Simulation summary

At the r²SCAN (CP2K, on a learned potential's structure) level, Si migration via O-Si⁴⁺-O at the Si(110)/SiO2 interface (model D, around site 29, Si-O-Si angles 158° and 144°) shows a hopping barrier of 0.36 eV.
At the r²SCAN (VASP, on a learned potential's structure, repeats: 2x2x1) level, the S atom diffusing along Si(0)–Si(II)–O at the model B (001) Si–SiO2 interface (entry 45, 2.33 Å Si–Si bond, 149° Si–O–Si angle) shows a hopping barrier of 2.83 eV.